Relaxed structures from a DFT study of interstitial N at the coincidence interface of Si-terminated CoSi2(111) with two sheets of graphene

They can include metastable forms and reference structures, such as a clean host or a free molecule. Learned potentials proposed many of the starting structures, and made any amorphous part.

A slab (C84Co36Si72), relaxed in r2SCAN+rVV10 with the first 69 atoms held:
192
Lattice="5.6295 9.7506 0 -11.259 0 0 0 0 30.24" pbc="T T F"
C -9.938 0.454 9.83
C -2.432 0.453 9.834
C -4.844 0.918 9.834
C -1.091 0.918 9.83
C -7.257 1.382 9.833
C -3.504 1.382 9.837
C -9.669 1.847 9.827
C -5.916 1.847 9.832
C -8.33 2.31 9.832
C -0.823 2.311 9.827
C -3.235 2.775 9.834
C 0.517 2.775 9.83
C -5.648 3.239 9.827
C -1.894 3.239 9.832
C -8.061 3.704 9.834
C -4.308 3.704 9.83
C -6.72 4.168 9.83
C 0.786 4.169 9.834
C -1.627 4.632 9.833
C 2.126 4.632 9.837
C -4.04 5.097 9.827
C -0.287 5.098 9.832
C -6.452 5.561 9.827
C -2.7 5.56 9.832
C -5.112 6.025 9.83
C 2.394 6.025 9.834
C -0.019 6.489 9.827
C 3.735 6.489 9.832
C -2.432 6.954 9.834
C 1.321 6.954 9.83
C -4.844 7.419 9.834
C -1.091 7.419 9.83
C -3.504 7.883 9.837
C 4.002 7.883 9.833
C -5.916 8.348 9.832
C 1.59 8.347 9.827
C -0.823 8.812 9.827
C 2.929 8.811 9.832
C -3.236 9.276 9.834
C 0.517 9.275 9.83
C -1.895 9.74 9.832
C 5.611 9.74 9.827
Si -9.134 0.296 13.237
Si -5.378 0.299 13.237
Si -1.629 0.3 13.237
Si -3.504 3.547 13.237
Si 0.252 3.55 13.237
Si -7.258 3.551 13.237
Si -5.378 6.8 13.237
Si -1.629 6.801 13.237
Si 2.125 6.797 13.237
Co -9.133 2.464 13.892
Co -5.382 2.466 13.892
Co -1.626 2.467 13.892
Co -7.255 5.717 13.892
Co -3.503 5.714 13.892
Co 0.248 5.716 13.892
Co -5.382 8.966 13.892
Co -1.626 8.968 13.892
Co 2.126 8.964 13.892
Si -7.257 1.382 14.658
Si -3.504 1.382 14.655
Si 0.249 1.382 14.657
Si -5.38 4.632 14.657
Si -1.627 4.632 14.658
Si 2.126 4.632 14.655
Si -3.504 7.883 14.655
Si 0.249 7.883 14.657
Si 4.002 7.883 14.658
C -6.298 0.456 6.46
C -2.545 0.456 6.46
C -8.71 0.92 6.46
C -4.957 0.92 6.46
C -7.37 1.384 6.46
C 0.136 1.384 6.46
C -9.783 1.849 6.46
C -2.277 1.849 6.46
C -4.689 2.313 6.46
C -0.936 2.313 6.46
C -7.102 2.777 6.46
C -3.349 2.777 6.46
C -5.762 3.242 6.46
C 1.745 3.241 6.46
C -8.174 3.706 6.46
C -0.668 3.706 6.46
C -3.081 4.17 6.46
C 0.672 4.17 6.46
C -5.494 4.634 6.46
C -1.741 4.634 6.46
C -7.906 5.099 6.46
C -4.153 5.099 6.46
C -6.566 5.563 6.46
C 0.94 5.563 6.46
C -1.472 6.027 6.46
C 2.28 6.027 6.46
C -3.885 6.492 6.46
C -0.132 6.492 6.46
C -6.298 6.956 6.46
C -2.545 6.956 6.46
C -4.957 7.42 6.46
C 2.549 7.42 6.46
C 0.136 7.885 6.46
C 3.889 7.885 6.46
C -2.277 8.349 6.46
C 1.476 8.349 6.46
C -4.689 8.813 6.46
C -0.936 8.813 6.46
C -3.349 9.278 6.46
C 4.157 9.278 6.46
C 1.744 9.742 6.46
C 5.497 9.742 6.46
Si -9.134 2.463 16.178
Si -5.382 2.464 16.178
Si -1.628 2.464 16.178
Si -7.257 5.714 16.178
Si -3.505 5.713 16.178
Si 0.248 5.714 16.178
Si -5.382 8.964 16.178
Si -1.628 8.964 16.178
Si 2.125 8.963 16.178
Co -7.257 1.381 16.955
Co -3.504 1.381 16.953
Co 0.249 1.381 16.954
Co -5.38 4.631 16.954
Co -1.627 4.631 16.955
Co 2.126 4.631 16.953
Co -3.504 7.881 16.953
Co 0.249 7.881 16.954
Co 4.002 7.881 16.955
Si -9.134 0.297 17.687
Si -5.38 0.297 17.687
Si -1.628 0.297 17.687
Si -7.257 3.548 17.687
Si -3.504 3.547 17.687
Si 0.249 3.547 17.687
Si -5.38 6.798 17.687
Si -1.628 6.798 17.687
Si 2.125 6.797 17.687
Si -7.27 1.368 19.256
Si -3.517 1.368 19.255
Si 0.236 1.368 19.256
Si -5.393 4.618 19.256
Si -1.64 4.618 19.256
Si 2.113 4.618 19.255
Si -3.517 7.868 19.255
Si 0.236 7.868 19.256
Si 3.989 7.868 19.256
Co -9.146 0.284 19.988
Co -5.393 0.285 19.988
Co -1.64 0.285 19.988
Co -7.27 3.535 19.988
Co -3.517 3.535 19.988
Co 0.236 3.535 19.988
Co -5.393 6.785 19.988
Co -1.64 6.785 19.988
Co 2.113 6.785 19.988
Si -9.146 2.452 20.762
Si -5.393 2.452 20.762
Si -1.639 2.452 20.762
Si -7.269 5.702 20.762
Si -3.516 5.702 20.762
Si 0.237 5.702 20.762
Si -5.393 8.952 20.762
Si -1.64 8.952 20.762
Si 2.114 8.952 20.762
Si -9.147 0.283 22.29
Si -5.394 0.283 22.29
Si -1.641 0.283 22.29
Si -7.27 3.534 22.29
Si -3.517 3.533 22.29
Si 0.236 3.534 22.29
Si -5.393 6.784 22.29
Si -1.64 6.784 22.29
Si 2.113 6.784 22.29
Co -9.147 2.449 23.045
Co -5.394 2.449 23.045
Co -1.641 2.449 23.045
Co -7.27 5.699 23.045
Co -3.517 5.699 23.045
Co 0.236 5.699 23.045
Co -5.394 8.95 23.045
Co -1.641 8.95 23.045
Co 2.112 8.95 23.045
Si -7.271 1.366 23.7
Si -3.518 1.366 23.7
Si 0.235 1.366 23.7
Si -5.394 4.616 23.7
Si -1.641 4.616 23.7
Si 2.112 4.616 23.7
Si -3.518 7.866 23.7
Si 0.235 7.866 23.7
Si 3.988 7.866 23.7

A slab (C84Co36NSi72), relaxed in r2SCAN+rVV10 with the first 69 atoms held:
193
Lattice="5.6295 9.7506 0 -11.259 0 0 0 0 30.24" pbc="T T F"
C -9.938 0.454 9.83
C -2.432 0.453 9.834
C -4.844 0.918 9.834
C -1.091 0.918 9.83
C -7.257 1.382 9.833
C -3.504 1.382 9.837
C -9.669 1.847 9.827
C -5.916 1.847 9.832
C -8.33 2.31 9.832
C -0.823 2.311 9.827
C -3.235 2.775 9.834
C 0.517 2.775 9.83
C -5.648 3.239 9.827
C -1.894 3.239 9.832
C -8.061 3.704 9.834
C -4.308 3.704 9.83
C -6.72 4.168 9.83
C 0.786 4.169 9.834
C -1.627 4.632 9.833
C 2.126 4.632 9.837
C -4.04 5.097 9.827
C -0.287 5.098 9.832
C -6.452 5.561 9.827
C -2.7 5.56 9.832
C -5.112 6.025 9.83
C 2.394 6.025 9.834
C -0.019 6.489 9.827
C 3.735 6.489 9.832
C -2.432 6.954 9.834
C 1.321 6.954 9.83
C -4.844 7.419 9.834
C -1.091 7.419 9.83
C -3.504 7.883 9.837
C 4.002 7.883 9.833
C -5.916 8.348 9.832
C 1.59 8.347 9.827
C -0.823 8.812 9.827
C 2.929 8.811 9.832
C -3.236 9.276 9.834
C 0.517 9.275 9.83
C -1.895 9.74 9.832
C 5.611 9.74 9.827
Si -9.134 0.296 13.237
Si -5.378 0.299 13.237
Si -1.629 0.3 13.237
Si -3.504 3.547 13.237
Si 0.252 3.55 13.237
Si -7.258 3.551 13.237
Si -5.378 6.8 13.237
Si -1.629 6.801 13.237
Si 2.125 6.797 13.237
Co -9.133 2.464 13.892
Co -5.382 2.466 13.892
Co -1.626 2.467 13.892
Co -7.255 5.717 13.892
Co -3.503 5.714 13.892
Co 0.248 5.716 13.892
Co -5.382 8.966 13.892
Co -1.626 8.968 13.892
Co 2.126 8.964 13.892
Si -7.257 1.382 14.658
Si -3.504 1.382 14.655
Si 0.249 1.382 14.657
Si -5.38 4.632 14.657
Si -1.627 4.632 14.658
Si 2.126 4.632 14.655
Si -3.504 7.883 14.655
Si 0.249 7.883 14.657
Si 4.002 7.883 14.658
C -6.164 0.375 6.458
C -2.411 0.375 6.458
C -8.577 0.839 6.458
C -4.824 0.839 6.458
C -7.237 1.304 6.458
C 0.269 1.304 6.458
C -9.649 1.768 6.458
C -2.143 1.768 6.458
C -4.556 2.232 6.458
C -0.803 2.232 6.458
C -6.969 2.697 6.458
C -3.216 2.696 6.458
C -9.381 3.161 6.458
C -5.628 3.161 6.458
C -8.041 3.625 6.458
C -0.535 3.625 6.458
C -2.947 4.09 6.458
C 0.805 4.09 6.458
C -5.36 4.554 6.458
C -1.607 4.554 6.458
C -7.773 5.018 6.458
C -4.02 5.018 6.458
C -6.432 5.482 6.458
C 1.074 5.483 6.458
C -1.339 5.947 6.458
C 2.414 5.947 6.458
C -3.752 6.411 6.458
C 0.001 6.411 6.458
C -6.164 6.876 6.458
C -2.411 6.875 6.458
C -4.824 7.34 6.458
C 2.682 7.34 6.458
C 0.269 7.804 6.458
C 4.022 7.804 6.458
C -2.143 8.268 6.458
C 1.61 8.268 6.458
C -4.556 8.733 6.458
C -0.803 8.733 6.458
C -3.216 9.197 6.458
C 4.29 9.197 6.458
C -5.628 9.661 6.458
C 1.878 9.661 6.458
Si -9.138 2.466 16.179
Si -5.387 2.465 16.177
Si -1.623 2.466 16.18
Si -7.266 5.711 16.178
Si -3.502 5.714 16.179
Si 0.25 5.71 16.178
Si -5.382 8.967 16.181
Si -1.629 8.963 16.179
Si 2.122 8.96 16.176
Co -3.506 1.38 16.939
Co -5.385 4.631 16.949
Co -7.261 1.38 16.954
Co 0.249 1.386 16.963
Co -1.623 4.63 16.959
Co 2.119 4.628 16.953
Co -3.505 7.883 16.958
Co 0.249 7.877 16.957
Co 3.996 7.878 16.954
Si -9.135 0.299 17.701
Si -5.382 0.297 17.679
Si -1.631 0.298 17.681
Si -7.263 3.547 17.703
Si -3.506 3.545 17.672
Si 0.248 3.549 17.734
Si -5.383 6.797 17.682
Si -1.628 6.797 17.698
Si 2.122 6.791 17.708
Si -3.519 1.366 19.231
Si -5.403 4.621 19.247
Si 2.111 4.621 19.244
Si -7.266 1.378 19.253
Si 0.234 1.39 19.264
Si -1.628 4.619 19.259
Si -3.508 7.886 19.262
Si 0.245 7.861 19.259
Si 3.986 7.862 19.254
Co -9.146 0.315 20.01
Co -5.388 0.281 19.976
Co -1.649 0.28 19.975
Co -7.281 3.54 20.009
Co -3.522 3.535 19.964
Co -5.392 6.788 19.981
Co -1.63 6.785 20.005
Co 2.116 6.772 20.02
Co 0.245 3.553 20.063
Si -5.388 2.444 20.74
Si -1.672 2.436 20.737
Si -3.512 5.699 20.746
Si -5.393 8.964 20.747
Si -9.148 2.464 20.814
Si -7.26 5.706 20.783
Si 0.238 5.717 20.804
Si 2.11 8.946 20.768
Si -1.64 8.963 20.761
Si -9.139 0.346 22.317
Si -5.387 0.283 22.267
Si -1.659 0.278 22.269
Si -7.218 3.539 22.261
Si -3.529 3.523 22.254
Si 0.145 3.47 22.307
Si -5.361 6.802 22.264
Si -1.614 6.786 22.304
Si 2.159 6.788 22.305
Co -5.394 2.441 23.027
Co -1.667 2.437 23.041
Co -3.51 5.721 23.027
Co -5.371 8.952 23.025
Co -1.649 8.97 23.037
Co 0.241 5.7 23.118
Co -7.195 5.753 23.089
Co 2.107 8.931 23.063
Co -9.161 2.504 23.171
N 1.145 4.159 23.638
Si 0.165 1.3 23.699
Si -7.26 1.368 23.7
Si -3.532 1.356 23.709
Si -5.321 4.598 23.678
Si -1.755 4.583 23.691
Si -3.506 7.881 23.688
Si 0.199 7.894 23.666
Si 4.03 7.934 23.686
Si -8.537 4.493 24.149

A slab (C84Co36NSi72), relaxed in r2SCAN+rVV10 with the first 69 atoms held:
193
Lattice="5.6295 9.7506 0 -11.259 0 0 0 0 30.24" pbc="T T F"
C -9.938 0.454 9.83
C -2.432 0.453 9.834
C -4.844 0.918 9.834
C -1.091 0.918 9.83
C -7.257 1.382 9.833
C -3.504 1.382 9.837
C -9.669 1.847 9.827
C -5.916 1.847 9.832
C -8.33 2.31 9.832
C -0.823 2.311 9.827
C -3.235 2.775 9.834
C 0.517 2.775 9.83
C -5.648 3.239 9.827
C -1.894 3.239 9.832
C -8.061 3.704 9.834
C -4.308 3.704 9.83
C -6.72 4.168 9.83
C 0.786 4.169 9.834
C -1.627 4.632 9.833
C 2.126 4.632 9.837
C -4.04 5.097 9.827
C -0.287 5.098 9.832
C -6.452 5.561 9.827
C -2.7 5.56 9.832
C -5.112 6.025 9.83
C 2.394 6.025 9.834
C -0.019 6.489 9.827
C 3.735 6.489 9.832
C -2.432 6.954 9.834
C 1.321 6.954 9.83
C -4.844 7.419 9.834
C -1.091 7.419 9.83
C -3.504 7.883 9.837
C 4.002 7.883 9.833
C -5.916 8.348 9.832
C 1.59 8.347 9.827
C -0.823 8.812 9.827
C 2.929 8.811 9.832
C -3.236 9.276 9.834
C 0.517 9.275 9.83
C -1.895 9.74 9.832
C 5.611 9.74 9.827
Si -9.134 0.296 13.237
Si -5.378 0.299 13.237
Si -1.629 0.3 13.237
Si -3.504 3.547 13.237
Si 0.252 3.55 13.237
Si -7.258 3.551 13.237
Si -5.378 6.8 13.237
Si -1.629 6.801 13.237
Si 2.125 6.797 13.237
Co -9.133 2.464 13.892
Co -5.382 2.466 13.892
Co -1.626 2.467 13.892
Co -7.255 5.717 13.892
Co -3.503 5.714 13.892
Co 0.248 5.716 13.892
Co -5.382 8.966 13.892
Co -1.626 8.968 13.892
Co 2.126 8.964 13.892
Si -7.257 1.382 14.658
Si -3.504 1.382 14.655
Si 0.249 1.382 14.657
Si -5.38 4.632 14.657
Si -1.627 4.632 14.658
Si 2.126 4.632 14.655
Si -3.504 7.883 14.655
Si 0.249 7.883 14.657
Si 4.002 7.883 14.658
C -6.248 0.385 6.461
C -2.495 0.385 6.461
C -8.661 0.85 6.461
C -4.908 0.85 6.461
C -7.32 1.314 6.461
C 0.186 1.314 6.461
C -9.733 1.778 6.461
C -2.227 1.778 6.461
C -4.64 2.243 6.461
C -0.887 2.243 6.461
C -7.052 2.707 6.461
C -3.299 2.707 6.461
C -5.712 3.171 6.461
C 1.794 3.171 6.461
C -8.125 3.636 6.461
C -0.619 3.636 6.461
C -3.031 4.1 6.461
C 0.722 4.1 6.461
C -5.444 4.564 6.461
C -1.691 4.564 6.461
C -7.856 5.029 6.461
C -4.104 5.029 6.461
C -6.516 5.493 6.461
C 0.99 5.493 6.461
C -1.423 5.957 6.461
C 2.33 5.957 6.461
C -3.835 6.421 6.461
C -0.082 6.421 6.461
C -6.248 6.886 6.461
C -2.495 6.886 6.461
C -4.908 7.35 6.461
C 2.598 7.35 6.461
C 0.186 7.814 6.461
C 3.939 7.814 6.461
C -2.227 8.279 6.461
C 1.526 8.279 6.461
C -4.64 8.743 6.461
C -0.887 8.743 6.461
C -3.299 9.207 6.461
C 4.207 9.207 6.461
C 1.794 9.672 6.461
C 5.547 9.672 6.461
Si -9.13 2.468 16.176
Si -5.39 2.468 16.183
Si -1.627 2.472 16.179
Si -7.258 5.71 16.175
Si -3.506 5.708 16.177
Si 0.247 5.716 16.178
Si -5.384 8.966 16.168
Si -1.623 8.97 16.177
Si 2.119 8.96 16.179
Co -3.509 1.383 16.949
Co -3.503 7.88 16.919
Co -7.263 1.383 16.97
Co 0.255 1.384 16.951
Co -5.385 4.634 16.97
Co -1.628 4.637 16.974
Co 2.126 4.631 16.97
Co 0.242 7.879 16.973
Co 4.003 7.875 16.951
Si -9.135 0.302 17.698
Si -5.383 0.301 17.715
Si -1.63 0.299 17.668
Si -7.258 3.547 17.725
Si -3.508 3.547 17.717
Si 0.25 3.545 17.695
Si -5.386 6.795 17.699
Si -1.629 6.797 17.718
Si 2.126 6.798 17.693
Si -3.506 7.874 19.133
Si -3.523 1.383 19.242
Si 0.249 1.386 19.233
Si 3.99 7.863 19.234
Si -7.262 1.384 19.271
Si -5.394 4.621 19.269
Si -1.633 4.634 19.266
Si 2.117 4.626 19.264
Si 0.236 7.87 19.266
Co -9.146 0.246 20.023
Co -5.366 0.302 20.031
Co -1.661 0.307 19.953
Co -7.275 3.549 20.048
Co -3.509 3.519 20.032
Co 0.243 3.545 20.006
Co -5.348 6.819 20.025
Co 2.117 6.79 20.005
Co -1.684 6.821 20.061
Si -5.468 9.006 20.719
Si -9.147 2.468 20.785
Si -5.394 2.463 20.802
Si -1.631 2.466 20.783
Si -3.508 5.617 20.769
Si -7.275 5.712 20.784
Si 0.233 5.714 20.783
Si -1.554 9.003 20.765
Si 2.114 8.953 20.782
Co -3.557 7.903 21.5
Si -1.663 0.307 22.193
Si -9.071 0.385 22.249
Si -5.434 6.685 22.25
Si 0.248 3.579 22.299
Si 2.089 6.766 22.297
Si -5.379 0.252 22.356
Si -7.302 3.564 22.366
Si -3.474 3.554 22.357
Si -1.545 6.74 22.364
Co -9.234 2.387 23.13
Co -1.549 2.368 23.107
Co -5.379 2.453 23.093
Co 0.269 5.693 23.084
Co -7.25 5.825 23.13
Co -3.535 5.845 23.067
Co -1.763 8.912 23.064
Co 2.24 8.927 23.107
Si -7.248 1.367 23.736
Si -3.506 1.371 23.721
Si -5.373 4.615 23.738
Si 0.228 0.994 23.781
Si -1.662 4.595 23.756
Si 2.162 4.599 23.78
Si 0.254 7.915 23.755
Si 4.321 8.081 23.78
Si -3.828 8.059 23.892
N -5.391 8.963 24.234

A slab (C84Co36Si72), relaxed in r2SCAN+rVV10 with the first 69 atoms held:
192
Lattice="5.6295 9.7506 0 -11.259 0 0 0 0 30.24" pbc="T T F"
C -9.938 0.454 9.83
C -2.432 0.453 9.834
C -4.844 0.918 9.834
C -1.091 0.918 9.83
C -7.257 1.382 9.833
C -3.504 1.382 9.837
C -9.669 1.847 9.827
C -5.916 1.847 9.832
C -8.33 2.31 9.832
C -0.823 2.311 9.827
C -3.235 2.775 9.834
C 0.517 2.775 9.83
C -5.648 3.239 9.827
C -1.894 3.239 9.832
C -8.061 3.704 9.834
C -4.308 3.704 9.83
C -6.72 4.168 9.83
C 0.786 4.169 9.834
C -1.627 4.632 9.833
C 2.126 4.632 9.837
C -4.04 5.097 9.827
C -0.287 5.098 9.832
C -6.452 5.561 9.827
C -2.7 5.56 9.832
C -5.112 6.025 9.83
C 2.394 6.025 9.834
C -0.019 6.489 9.827
C 3.735 6.489 9.832
C -2.432 6.954 9.834
C 1.321 6.954 9.83
C -4.844 7.419 9.834
C -1.091 7.419 9.83
C -3.504 7.883 9.837
C 4.002 7.883 9.833
C -5.916 8.348 9.832
C 1.59 8.347 9.827
C -0.823 8.812 9.827
C 2.929 8.811 9.832
C -3.236 9.276 9.834
C 0.517 9.275 9.83
C -1.895 9.74 9.832
C 5.611 9.74 9.827
Si -9.134 0.296 13.237
Si -5.378 0.299 13.237
Si -1.629 0.3 13.237
Si -3.504 3.547 13.237
Si 0.252 3.55 13.237
Si -7.258 3.551 13.237
Si -5.378 6.8 13.237
Si -1.629 6.801 13.237
Si 2.125 6.797 13.237
Co -9.133 2.464 13.892
Co -5.382 2.466 13.892
Co -1.626 2.467 13.892
Co -7.255 5.717 13.892
Co -3.503 5.714 13.892
Co 0.248 5.716 13.892
Co -5.382 8.966 13.892
Co -1.626 8.968 13.892
Co 2.126 8.964 13.892
Si -7.257 1.382 14.658
Si -3.504 1.382 14.655
Si 0.249 1.382 14.657
Si -5.38 4.632 14.657
Si -1.627 4.632 14.658
Si 2.126 4.632 14.655
Si -3.504 7.883 14.655
Si 0.249 7.883 14.657
Si 4.002 7.883 14.658
C -6.163 0.452 6.458
C -2.41 0.452 6.458
C -8.576 0.916 6.458
C -4.823 0.916 6.458
C -7.235 1.38 6.458
C 0.271 1.38 6.458
C -9.648 1.845 6.458
C -2.142 1.845 6.458
C -4.555 2.309 6.458
C -0.802 2.309 6.458
C -6.967 2.773 6.458
C -3.214 2.773 6.458
C -9.38 3.238 6.458
C -5.627 3.238 6.458
C -8.04 3.702 6.458
C -0.534 3.702 6.458
C -2.946 4.166 6.458
C 0.807 4.166 6.458
C -5.359 4.63 6.458
C -1.606 4.63 6.458
C -7.771 5.095 6.458
C -4.019 5.095 6.458
C -6.431 5.559 6.458
C 1.075 5.559 6.458
C -1.338 6.023 6.458
C 2.415 6.023 6.458
C -3.75 6.488 6.458
C 0.003 6.488 6.458
C -6.163 6.952 6.458
C -2.41 6.952 6.458
C -4.823 7.416 6.458
C 2.683 7.416 6.458
C 0.271 7.881 6.458
C 4.024 7.881 6.458
C -2.142 8.345 6.458
C 1.611 8.345 6.458
C -4.555 8.809 6.458
C -0.802 8.809 6.458
C -3.214 9.273 6.458
C 4.292 9.274 6.458
C -5.627 9.738 6.458
C 1.879 9.738 6.458
Si -9.138 2.464 16.175
Si -5.385 2.466 16.182
Si -1.62 2.467 16.179
Si -7.258 5.718 16.174
Si -3.505 5.714 16.177
Si 0.25 5.715 16.174
Si -5.386 8.968 16.175
Si -1.628 8.965 16.177
Si 2.127 8.956 16.179
Co -3.506 7.882 16.928
Co -7.268 1.378 16.966
Co -3.497 1.377 16.952
Co 0.253 1.38 16.965
Co -5.383 4.641 16.965
Co -1.624 4.639 16.962
Co 2.127 4.632 16.957
Co 0.242 7.876 16.962
Co 4.006 7.879 16.965
Si -9.137 0.301 17.719
Si -5.38 0.298 17.682
Si -1.627 0.297 17.715
Si -7.258 3.548 17.692
Si -3.503 3.547 17.682
Si 0.253 3.55 17.692
Si -5.386 6.797 17.719
Si -1.627 6.796 17.711
Si 2.125 6.796 17.691
Si -3.482 1.358 19.248
Si 0.255 1.38 19.25
Si -3.513 7.877 19.15
Si -7.277 1.374 19.264
Si -5.393 4.636 19.263
Si -1.626 4.634 19.258
Si 2.118 4.625 19.251
Si 0.238 7.863 19.257
Si 3.998 7.86 19.251
Co -5.361 0.301 19.976
Co -1.623 0.284 20.035
Co -7.27 3.545 19.995
Co -3.507 3.513 19.975
Co 0.247 3.544 20
Co 2.117 6.786 19.999
Co -9.152 0.235 20.061
Co -5.344 6.827 20.061
Co -1.69 6.824 20.052
Si -3.512 5.609 20.743
Si -5.445 8.991 20.735
Si -1.55 9.008 20.741
Si -9.135 2.455 20.769
Si -5.387 2.458 20.753
Si -1.636 2.463 20.768
Si -7.259 5.705 20.768
Si 0.237 5.71 20.765
Si 2.113 8.957 20.768
Co -3.564 7.905 21.561
Si -5.387 0.28 22.293
Si -1.575 0.255 22.342
Si -3.502 3.545 22.292
Si 0.25 3.544 22.297
Si -7.281 3.551 22.296
Si -1.55 6.742 22.344
Si 2.119 6.783 22.297
Si -9.156 0.341 22.352
Si -5.439 6.78 22.353
Co -5.386 2.456 23.037
Co -3.524 5.764 23.022
Co -1.691 8.941 23.022
Co -9.14 2.431 23.083
Co -1.644 2.428 23.06
Co -7.243 5.719 23.08
Co 0.276 5.687 23.06
Co 2.137 8.978 23.059
Si -7.216 1.379 23.683
Si -3.541 1.39 23.671
Si 0.224 1.461 23.728
Si -5.368 4.58 23.682
Si -1.64 4.605 23.693
Si 2.147 4.606 23.735
Si 3.915 7.849 23.724
Si 0.255 7.888 23.695
Si -3.266 7.732 24.018
